DFT results

Q: What does PBEsol give for Al2PAs [Pmn21] (remark: doubtful)?
A: The hole mass (harmonic mean over directions) is 0.446 m_e.